We ran r2SCAN on a (010) slab of K$_{2}$N$_{2}$Cl [#12] (d$_{slab}$ = 12.6 Å) and found that its surface formation energy is 0.27 J m⁻².
When a (001) slab of SrMg$_{4}$Ag$_{2}$ [#136] (d$_{slab}$ = 11.4 Å) is calculated with PBEsol, the surface formation energy is 0.85 J m⁻².
When a (001) slab of ScPtIn$_{2}$ [#63] (d$_{slab}$ = 11.4 Å) is calculated with r²SCAN+SOC (remark: doubtful: it includes the strain energy of another functional's geometry), the surface formation energy is 1.28 J m⁻².
When a (010) slab of VRh$_{5}$ [#65] (d$_{slab}$ = 11.2 Å) is calculated with LDA (VWN) (remark: doubtful: it includes the strain energy of another functional's geometry), the surface formation energy is 2.70 J m⁻².
When the (010) surface of Ag2CdGeSe3Te [Cm] (4.2 Å film) is calculated with r²SCAN+SOC (remark: doubtful: it includes the strain energy of another functional's geometry), the surface formation energy is 0.40 J m⁻².
We ran r2SCAN on a (110) slab of Fe$_{5}$Pt$_{4}$Pd [#123] (d$_{slab}$ = 5.7 Å) and found that its surface formation energy is 2.22 J m⁻².
We ran HSE06 on a (001) slab of Li$_{2}$AuSn$_{2}$ [#141] (d$_{slab}$ = 19.6 Å) (remark: doubtful: it includes the strain energy of another functional's geometry) and found that its surface formation energy is 1.04 J m⁻².
When a (110) slab of Sc$_{4}$RuAg$_{3}$ [#123] (d$_{slab}$ = 4.6 Å) is calculated with PBEsol, the surface formation energy is 1.36 J m⁻².
We ran PBEsol on a (100) slab of Cd$_{3}$Zn$_{2}$Te$_{5}$ [#119] (d$_{slab}$ = 8.9 Å) and found that its surface formation energy is 0.28 J m⁻².
We ran r2SCAN on a (110) slab of RuCo$_{2}$Al$_{3}$ [#123] (d$_{slab}$ = 6.1 Å) (remark: doubtful: the cells may be in different spin or electronic states, so their differences needn't come from the stated change) and found that its surface formation energy is 2.43 J m⁻².
We ran optB88-vdW on the (001) surface of IrPdSi2 [P21/m] (12.1 Å film) (remark: doubtful: it includes the strain energy of another functional's geometry) and found that its surface formation energy is 2.10 J m⁻².
We ran SevenNet-l3i5 (machine-learned potential) on a (100) slab of BaNiGa$_{3}$ [#107] (d$_{slab}$ = 4.4 Å) and found that its surface formation energy is 0.48 J m⁻².
We ran HSE06 on a (110) slab of LiScPdGe [#216] (d$_{slab}$ = 6.6 Å) (remark: doubtful: it includes the strain energy of another functional's geometry) and found that its surface formation energy is 1.22 J m⁻².
When a (11$\bar{2}$0) slab of hexagonal C40 TiSi$_{2}$ (d$_{slab}$ = 6.2 Å) is calculated with r2SCAN, the surface formation energy is 1.89 J m⁻².
We ran PET-MAD-S 1.6 (machine-learned potential) on a (11$\bar{2}$0) slab of CsLaSTe [#160] (d$_{slab}$ = 4.5 Å) and found that its surface formation energy is 0.39 J m⁻².
When a (101) slab of Ag$_{4}$Cu [#129] (d$_{slab}$ = 11.3 Å) is calculated with EAM (force field), the surface formation energy is 1.04 J m⁻².
We ran PET-OMat-S (machine-learned potential) on a (110) slab of Pd$_{5}$Sn [#67] (d$_{slab}$ = 6.8 Å) and found that its surface formation energy is 1.15 J m⁻².
We ran PET-OMat-S (machine-learned potential) on the (11-20) surface of MgLaNi2Ga2 [P-3m1] (6.3 Å film) and found that its surface formation energy is 1.11 J m⁻².
When a (11$\bar{2}$0) slab of Sr$_{2}$PdCuAs$_{2}$ [#187] (d$_{slab}$ = 6.3 Å) is calculated with HSE06 (remark: doubtful: it includes the strain energy of another functional's geometry), the surface formation energy is 0.97 J m⁻².
When a (110) slab of Cs$_{3}$H$_{2}$F [#139] (d$_{slab}$ = 6.1 Å) is calculated with WC (remark: doubtful: it includes the strain energy of another functional's geometry), the surface formation energy is 0.09 J m⁻².
We ran HSE06 on a (010) slab of Cs$_{2}$PdBi$_{2}$ [#63] (d$_{slab}$ = 22.7 Å) and found that its surface formation energy is 0.13 J m⁻².
We ran r2SCAN on the (010) surface of Mg3LaY2Ir3 [Amm2] (6.3 Å film) and found that its surface formation energy is 1.35 J m⁻².
We ran vdW-DF-cx on a (110) slab of rocksalt InAs [#225] (d$_{slab}$ = 16.0 Å) (remark: doubtful: it includes the strain energy of another functional's geometry) and found that its surface formation energy is 0.75 J m⁻². Experimentally, InAs (F-43m) has a surface energy of 0.43 J/m² (single crystal, (110) face, indentation).
We ran r2SCAN on a (101) slab of Ti$_{4}$VFe$_{5}$ [#123] (d$_{slab}$ = 11.4 Å) (remark: doubtful) and found that its surface formation energy is 2.59 J m⁻².
When the (100) surface of Li2RaSiS4 [I-42m] (6.6 Å film) is calculated with N12 (remark: doubtful: it includes the strain energy of another functional's geometry), the surface formation energy is 0.36 J m⁻².
When a (010) slab of Ga$_{2}$AlBAs$_{4}$ [#8] (d$_{slab}$ = 9.6 Å) is calculated with HSE06, the surface formation energy is 0.63 J m⁻².
We ran PBEsol on a (101) slab of Sr$_{3}$Ti$_{2}$O$_{6}$ [#139] (d$_{slab}$ = 11.5 Å) and found that its surface formation energy is 0.97 J m⁻².
When a (101) slab of Ta$_{2}$Mo$_{5}$ [#139] (d$_{slab}$ = 9.4 Å) is calculated with EAM (force field), the surface formation energy is 2.54 J m⁻².
We ran PBEsol on a (11$\bar{2}$0) slab of RbLiSnCl$_{6}$ [#149] (d$_{slab}$ = 6.5 Å) and found that its surface formation energy is 0.08 J m⁻².
We ran WC on a (001) slab of Cs$_{2}$HgF$_{4}$ [#139] (d$_{slab}$ = 14.2 Å) (remark: doubtful: it includes the strain energy of another functional's geometry) and found that its surface formation energy is 0.17 J m⁻².
We ran HSE06 on a (11$\bar{2}$0) slab of ScCuSe$_{2}$ [#156] (d$_{slab}$ = 11.7 Å) and found that its surface formation energy is 0.52 J m⁻².
When a (10$\bar{1}$0) slab of CdSn$_{3}$Se$_{4}$ [#166] (d$_{slab}$ = 3.6 Å) is calculated with r2SCAN, the surface formation energy is 0.34 J m⁻².